Calculated properties

[SevenNet-l3i5 (machine-learned potential)] (110)-oriented Fe₂Co surface (I4/mmm, no. 139), 9.9 Å film: surface energy γ = 2.53 J/m^2
[DFT-r2SCAN] NbCrN (P4/nmm), (110) surface, 10.6 Å film: surface energy γ = 2.23 J/m^2
[DFT-PBEsol] (010)-oriented Pd₂B surface (Pnnm, no. 58), 10.2 Å film: surface energy γ = 1.87 J/m^2
[DFT-HSE06] (001)-oriented ScMoO₄F surface (C2/m, no. 12), 14.8 Å film: surface energy γ = 0.37 J/m^2
[HSE12s] Cs2PtH4 (P42/mnm), (100) surface, 15.2 Å film (remark: doubtful: it includes the strain energy of another functional's geometry): surface energy γ = 0.17 J/m^2
[DFT-HSE06] (001)-oriented Pt₈PdAl₂ surface (C2/m, no. 12), 5.9 Å film (remark: doubtful: it includes the strain energy of another functional's geometry): surface energy γ = 1.85 J/m^2
[DFT (LDA)] (101̄0)-oriented C14 Nb₂Ni₃Si surface, 12.5 Å film (remark: doubtful: it includes the strain energy of another functional's geometry): surface energy γ = 2.80 J/m^2
[DFT-r2SCAN] (110)-oriented RhGaSb surface (F4̄3m, no. 216), 4.3 Å film: surface energy γ = 0.86 J/m^2
[r2SCAN+rVV10] L12 TiAl3 (Pm-3m), (111) surface, 9.1 Å film (remark: doubtful: it includes the strain energy of another functional's geometry): surface energy γ = 1.28 J/m^2
[DFT (LDA)] (112̄0)-oriented Cs₅CuSb₂ surface (R3̄m, no. 166), 6.3 Å film (remark: doubtful: it includes the strain energy of another functional's geometry): surface energy γ = 0.27 J/m^2
[DFT-HSE06] (112̄0)-oriented Rh₂CoAl surface (P3m1, no. 156), 4.0 Å film (remark: doubtful: it includes the strain energy of another functional's geometry): surface energy γ = 1.93 J/m^2
[rev-vdW-DF2] (100)-oriented La₃Pd surface (Pnma, no. 62), 3.6 Å film (remark: doubtful: it includes the strain energy of another functional's geometry): surface energy γ = 1.11 J/m^2
[DFT-r2SCAN] (110)-oriented Ni₄Si surface (I4/m, no. 87), 11.5 Å film: surface energy γ = 2.67 J/m^2
[optB88-vdW] (101̄0)-oriented Ca₃PdIn₃Ge₂ surface (P6̄2m, no. 189), 6.3 Å film (remark: doubtful: it includes the strain energy of another functional's geometry): surface energy γ = 0.97 J/m^2
[DFT-r2SCAN] (112̄0)-oriented Ni₂CuIn₂ surface (P3m1, no. 156), 6.3 Å film: surface energy γ = 1.19 J/m^2
[PET-MAD-S 1.6 (machine-learned potential)] (110)-oriented Y₅RhAu₄ surface (P4/mmm, no. 123), 7.5 Å film: surface energy γ = 1.09 J/m^2
[DFT-PBEsol] YCo2Si2 (I4/mmm), (100) surface, 7.7 Å film: surface energy γ = 2.38 J/m^2
[N12] (100)-oriented Y₂Co₂Zn surface (Immm, no. 71), 4.0 Å film (remark: doubtful: it includes the strain energy of another functional's geometry): surface energy γ = 1.46 J/m^2
[DFT-r2SCAN] Ti2VSi2Ge (Cmmm), (010) surface, 6.4 Å film (remark: doubtful): surface energy γ = 1.07 J/m^2
[DFT (LDA)] (010)-oriented NaCNS surface (Pnma, no. 62), 10.0 Å film (remark: doubtful: it includes the strain energy of another functional's geometry): surface energy γ = 0.26 J/m^2
[DFT-r2SCAN] (0001)-oriented CrPd₃Cu₃ surface (P6₃/m, no. 176), 8.8 Å film (remark: not the ground state): surface energy γ = 1.46 J/m^2
[SOGGA] (100)-oriented IrGe surface (Pnma, no. 62), 5.6 Å film (remark: doubtful: it includes the strain energy of another functional's geometry): surface energy γ = 2.55 J/m^2
[MACE-MPA-0 (machine-learned potential)] (100)-oriented La₂PdO₂ surface (I4/mmm, no. 139), 5.9 Å film: surface energy γ = 0.76 J/m^2
[rev-vdW-DF2] (100)-oriented YSc₄N₅ surface (I4/m, no. 87), 14.4 Å film (remark: doubtful: it includes the strain energy of another functional's geometry): surface energy γ = 1.82 J/m^2